The band of the O-H stretch of weakly hydrogen-bonded OH bonded to Al (the higher in wavenumber of 2 such; one mode per cell) on AlN(0001) with H2O on one quarter of the topmost Al atoms and OH on all the others (1.0 nm² cell) was studied in r²SCAN+rVV10 (remark: the slab has an unscreened polarization field; noisy force constants), where its Cartesian force constant between the bond's two atoms (along the bond) equals 49.5 eV/Å².